DFT results

Within HSE06 on r2SCAN geometries, an O atom (bonded to 1 In and 2 Ga; 2.98 Å from the defect) at an O vacancy holding two H (charge 0; as two H on metals; the missing O was bonded to 1 In, 1 Ga and 1 Zn; nearest metals Ga at 2.0 Å, Zn at 2.2 Å, In at 2.2 Å, Ga at 3.0 Å and Zn at 3.7 Å) in low-density amorphous InGaZnO4 (4.75 g/cm³) (remark: such values missed their lab check; a learned potential made the glass) is found to have an electric quadrupole coupling constant C_Q of the O-17 nucleus of 5.23 MHz.